AFQMC on cohesion (against r²SCAN) predicts that Mg₂ZnO₃ (magnesium zinc oxide) (Immm) has a cohesive energy correction ΔE_coh from AFQMC of -0.04 eV atom⁻¹. r2SCAN predicts that Mn₂Ni₂SiSb (I4̄2d) has a G of 56 GPa and a Young's modulus E of 144 GPa. r²SCAN+U gives ZnSc2GeO6 (P-1) a volume per atom of 11.1 A^3/atom. PET-MAD, harmonic, on a structure that the potential relaxed and DFT didn't gives Zr₂SnO₆ (zirconium tin oxide) (Pbcn) a MLIP-predicted lowest ω_opt(Γ) (< 0 if imaginary) of 75 cm⁻¹, an ω_max(Γ) (MLIP, no LO-TO splitting) of 803 cm⁻¹, a lowest phonon frequency at cell-doubling wavevectors from a machine-learning potential (negative if imaginary) of 44 cm⁻¹, a largest imaginary phonon frequency from a machine-learning potential (given as negative, 0 if none) of 0 cm⁻¹, a phonon ω_max (MLIP) of 803 cm⁻¹ and an average phonon frequency from a machine-learning interatomic potential of 363 cm⁻¹. r2SCAN predicts that La2YRhO6 (R-3) has a volume per atom of 13.8 A^3/atom. r2SCAN predicts that Hf₂NbO₆ (hafnium niobium oxide) (P2₁/c) has a volume per atom of 11.4 A^3/atom. r2SCAN gives Lu2ZnO4 (P63/mmc) a magnetic moment of 0.00 Bohr magnetons per atom. r2SCAN predicts that V₇CrGa₄N₄ (vanadium chromium gallium nitride) (Pm) has a volume per atom of 11.7 A^3/atom.